First-principles data

a free-standing (001) film of 6 cation layers cut from tetragonal (P42/nmc) ZrO2, indexed on a 3.6 × 3.6 × 5.2 Å cell, with 1 HCl taken up on each face per 26 Å² cell / r2SCAN+rVV10 (remark: not checked against measurements; the film left that phase as it relaxed, and what it became depends on the search) / surface excess stress per side of the slab, parallel to the 5.08 Å cell axis (negative if compressive) -5.67 N/m / excess stress per surface transverse to the 5.08 Å cell edge (positive values tensile) -7.71 N/m / magnitude of the shear component of the excess stress per face along the 5.08 Å axis 1.52 N/m